Computed values

Calculations on a Zn atom (bonded to 4 O; 2.89 Å from the defect) at interstitial H (charge -1; as a hydroxyl; nearest metals Zn at 2.4 Å, Zn at 2.4 Å, Zn at 2.6 Å, In at 2.6 Å and In at 2.7 Å) in In-Ga-Zn oxide (amorphous, 3:1:2 metal atomic ratio) with r2SCAN (remark: such values missed their lab check; a learned potential made the glass; it may ionize in a larger cell; metals trap two of the electrons, and in HSE06 such forms are almost never as stable as charge +1; the sign means little, as η is near 1) yield a ⁶⁷Zn quadrupole coupling C_Q (eQV_zz/h) of 24.4 MHz and an electric field gradient asymmetry parameter of 0.99.
With r2SCAN + T-matrix and Boltzmann transport, we obtain for an interstitial N atom (Nᵢ) in 4H-SiC (4H polytype, neutral, 1 unpaired electron, 1e20 defects/cm³, averaged over directions) (remark: this method missed its lab check; leaves out scattering by the defect's spin or reorientation) a drop in κ_lat at T = 300 K of 45 % and a thermal resistivity increment ΔW (300 K) of 1.9 m K/kW.
With ωB97M-V//ωB97X-D3(BJ), we obtain for the process e⁻ + C(OH)₂ → C(OH) + OH⁻ (dissociative attachment, gas phase) (remark: not checked against measurements) a thermochemical onset at 0 K of 3.00 eV.
Calculations on gaseous Ti(NH2)(NMe2)2 (name: amidobis(dimethylamido)titanium) with r2SCAN-D4//ωB97X-D3(BJ) (remark: not checked against measurements) yield a vertical IE of 5.72 eV and an adiabatic ionization energy (AIE) of 5.65 eV.
With r2SCAN ΔSCF on r2SCAN+rVV10 geometries, we obtain for an N atom (in C8H21HfN2; bonded to 2 C and Hf; one of 2 alike) of the adsorbed product of the step O-Hf(NEt2)3* → O-HfH(NEt2)2* + EtN=CHMe (earlier: Hf(NEt2)4 binds at O-H and loses NEt2 as HNEt2) on α-cristobalite SiO2(101) with 4.9 single silanols per nm² (coverage 0.61 per nm²) (remark: not checked against measurements; the product may have lower forms) a core-level N 1s binding-energy shift (relative to N bonded to 2 C and Hf in gaseous Hf(NEt2)4) of 0.19 eV, an initial-state part of the N 1s shift (relative to N bonded to 2 C and Hf in gaseous Hf(NEt2)4) of 0.66 eV and a final-state (screening) part of the N 1s shift (relative to N bonded to 2 C and Hf in gaseous Hf(NEt2)4) of -0.47 eV.
Calculations on the reaction Hf(MeCp)2Me(OMe) → Hf(MeCp)2(OMe)* + Me* (Hf(MeCp)2Me(OMe) = methoxo(methyl)bis(methylcyclopentadienyl)hafnium) on pristine W(110) (1.13 nm² cell) with r2SCAN+rVV10 (remark: this method missed its lab check on barriers; a lower path may exist; crowded by its periodic images; the saddle may be that of another motion) yield an E_TS relative to the separated reactants of -3.08 eV.
With HSE06, we obtain for an interstitial O atom adjacent to the vacancy (Oᵢ–V_Si) in Si (in its lowest form at each charge) a (0/-1) charge transition level above the VBM at -1.5% hydrostatic volume change of 0.943 eV, a (0/-1) charge transition level above the VBM at +1.5% hydrostatic volume change of 0.871 eV, an E_v-referenced 0/-1 charge-state transition energy at +2% biaxial strain in the (001) plane, most favourable orientation of 0.741 eV, a (0/-1) charge transition level above the VBM at -1% strain under uniaxial stress along [110], most favorable defect orientation of 0.844 eV and a (0/-1) charge transition level above the VBM at +1% strain under uniaxial stress along [110], most favorable defect orientation of 0.866 eV.
With a collision-limit estimate on ωB97M(2)//PBE0-D3(BJ), we obtain for the gas-phase reaction SiCl3(NCO) → SiCl3 + NCO (remark: not checked against measurements) a log10 of an upper bound on the high-pressure rate constant in s⁻¹ at 200 °C of -37.0, a log10 of an upper bound on the high-pressure rate constant in s⁻¹ at 300 °C of -27.3 and a log10 of an upper bound on the high-pressure rate constant in s⁻¹ at 400 °C of -20.5.
Calculations on XeF2 adsorbed on fluorinated monoclinic HfO2(001), with 7.6 bridging F per nm² (coverage 0.95 per nm², reacted: split into Xe (unbound) and 2 × F (on Hf), 2 Xe-F bonds opened) with ωB97M-V//r2SCAN+rVV10 (remark: not checked against measurements; one of several forms of this termination; the surface is metastable, as it has a lower form; other products may be lower) yield a reactive chemisorption energy, gas-phase reference (negative = exothermic) of -1.54 eV.
With ωB97M-V/SMD//B3LYP-D4, we obtain for hydrolytic cleavage of the silicon–germanium bond of the SiGe model compound SiH₂(OH)-GeH₃ by H2O in an aqueous medium (3 further explicit waters, in pure water, associative path) (remark: this method missed its lab check; the change with temperature is unreliable; ωB97M-V's barriers for Ge and SiGe are far above those from measured etch rates) a largest free energy barrier at 80 °C measured from the reactants or any preceding minimum of 103.2 kJ/mol, a log10 of the per-bond transition state theory rate in s⁻¹ at 80 °C in pure H2O of -2.4, a largest free energy barrier at 160 °C measured from the reactants or any preceding minimum of 116.7 kJ/mol and a log10 of the per-bond transition state theory rate in s⁻¹ at 160 °C in pure H2O of -1.1.
With HSE06-D3(BJ)//r2SCAN+rVV10 with a ωB97M-V cluster correction, we obtain for the reaction GeCl2(g) + Cl* → GeCl3* (insertion in a surface bond) at a surface Ge atom next to Si on Cl-covered Si(001)-2×1 (2.36 nm² cell) (remark: not checked against measurements) an activation energy from the adsorbed state of 0.86 eV, a TS energy relative to isolated reactants of 0.44 eV, an energy barrier in the reverse direction of 1.08 eV and a largest energy rise from any state to any later state along the reaction coordinate of 0.86 eV.
Calculations on the reaction Mg(PEt3)* + PEt3(g) → Mg(PEt3)2* at a top Mg atom (originally bonded to 5 Cl) on MgCl2(10-14) (1.56 nm² cell) with ωB97M-V//r2SCAN+rVV10 (remark: not checked against measurements; a state may be metastable) yield a reaction energy of the ligand's uptake of -0.12 eV.